## AlAuTe<sub>2</sub> (P3m1), (0001) in-plane biaxial strain of -3.6%, no out-of-plane cell relaxation
PBEsol results
average nearest-neighbor distance: 2.582 angstrom
shortest Al nearest-neighbour distance: 2.526 angstrom
maximum distance from Al to its first-shell neighbors: 2.685 angstrom

## Ge<sub>2</sub>BiSb<sub>3</sub>Te<sub>8</sub> (Pm)
MACE-MPA-0 (machine-learned potential) results
B<sub>0</sub>: 39 GPa

## WAlN2 (P3m1), -1.2% biaxial strain in the (0001) plane
PBEsol results
density of states N(E) averaged over approximately E<sub>F</sub> ± 0.2 eV: 0.648 states/eV per atom
mean Fermi velocity ⟨v<sub>F</sub>⟩: 2.500 10⁵ m/s
strain energy: 5.115 meV per atom
mean biaxial stress (tension positive): -5.760 GPa

## RbTaO<sub>3</sub> (rubidium tantalate) (Pm-3m)
HSE06 results
theoretical band gap E<sub>g</sub>: 3.3 eV